Computed values

AgV(SO4)2 in C2/m, #12 | HSE06 | computed min. direct gap 2.81 eV
CaLaAuSe3 in P2_1/m, #11 | r2SCAN+rVV10 | energy above hull (E_hull) 136 meV per atom | cohesive energy 4.72 eV atom⁻¹ | crystallographic density Dx 6.48 g cm⁻³ | formation energy with SOC -1.660 eV atom⁻¹
ScMo3Fe8 in P3m1 | r2SCAN | V/N 13.3 Å3/atom
CuGa8 in I4/mmm, #139 | r2SCAN | ρλ product along the least favorable axis 8.24 ×10⁻¹⁶ Ω m²
CaIn2Sb in I-4m2, #119 | r2SCAN+rVV10 | interband part of Im ε(ω) at a photon energy of 0.5 eV 87 | interband part of Im ε(ω) at a photon energy of 0.75 eV 78 | interband part of Im ε(ω) at a photon energy of 1 eV 52 | interband part of Im ε(ω) at a photon energy of 1.25 eV 41 | interband part of Im ε(ω) at a photon energy of 1.5 eV 30 | interband part of Im ε(ω) at a photon energy of 2 eV 33
RbPN2 in C2/c, #15 | r2SCAN | electron band mass 0.45 m_0
Ag3Zr2F14 in P-1, #2 | r2SCAN | electron band mass 4.90 m_0
ScPd3Zn2 in Cmmm | r2SCAN | ρλ product along the least favorable axis 40.4 ×10⁻¹⁶ Ω m²
C12H19N3O4 in Pc | r2SCAN+rVV10 | average QTAIM atomic volume of C 9.1 Å^3 | average QTAIM atomic volume of H 5.6 Å^3 | average QTAIM atomic volume of O 17.0 Å^3 | average QTAIM atomic volume of N 11.7 Å^3
K3Np3SnSe8 in R-3m | r2SCAN+rVV10 | Fermi-level density of states g(EF) in the presence of SOC 0.42 per eV per atom
LiNpO2(PO4) in P-1, #2 | r2SCAN | energy above hull (E_hull) 0.0 meV per atom | cohesive energy 5.67 eV atom⁻¹ | crystallographic density Dx 5.12 g cm⁻³ | formation energy with SOC -2.758 eV atom⁻¹
TaW4Cr in P4/mmm | r2SCAN | real part of the dielectric constant at a wavelength of 633 nm 0.60 | Im(ε) at 633 nm 24